Computed values

When (Gd, H) co-doped anatase TiO2 (1 Gd_Ti + 1 H_i in 8 f.u.) (space group P1, fully optimized lattice, most stable atomic arrangement found) is calculated with DFT (PBEsol) (remark: not checked against measurements), the ω_min of the optical phonons at Γ (25-atom cell, nonanalytic term excluded) is 59 cm^-1 and the highest Γ-point optical phonon frequency (25-atom cell, without LO-TO splitting) is 3355 cm^-1.
We ran DFT (PBEsol) on perovskite SrTiO3 with 2 Er for Ti and 1 O vacancy in 4 formula units (lowest arrangement found, stress-free, space group Pm) (remark: not checked against measurements) and found that its ω_min of the optical phonons at Γ (19-atom cell, nonanalytic term excluded) is 54 cm^-1 and its highest Γ-point optical phonon frequency (19-atom cell, without LO-TO splitting) is 774 cm^-1.
We ran DFT (PBEsol) on TiO2 in the rutile structure ((001) epilayer at 50% of the pseudomorphic strain on SnO2, SG I-4) (remark: not checked against measurements) and found that its ω_min of the optical phonons at Γ (24-atom cell, nonanalytic term excluded) is 25 cm^-1 and its highest Γ-point optical phonon frequency (24-atom cell, without LO-TO splitting) is 773 cm^-1.
We ran DFT (PBEsol) on (Ca, Ta) co-doped rutile TiO2 with 1 Ca and 2 Ta on Ti sites in 8 formula units (energetically most favorable arrangement found, stress-free monoclinic cell (Cm)) (remark: not checked against measurements) and found that its ω_min of the optical phonons at Γ (24-atom cell, nonanalytic term excluded) is 55 cm^-1 and its highest Γ-point optical phonon frequency (24-atom cell, without LO-TO splitting) is 853 cm^-1.